Calculated properties

| Crystal | Space group | Theory | Remark | Result |
|---|---|---|---|---|
| Ta3Co2Si2Te2 | R3m | r2SCAN+rVV10 | the magnetic order is undecided | magnetic moment 0.1 μB/atom |
| URuRhZn | P4/nmm | r²SCAN | - | formation energy -0.4 eV/atom |
| Ba3Tb2O5I2 | I4/mmm | r2SCAN+rVV10 | - | volume 23 Å³/atom |
| (H3O)Mg(SO3F)3 | R3 | r2SCAN+rVV10 | - | density 2.14 g/cm³; cohesive energy 4.15 eV/atom |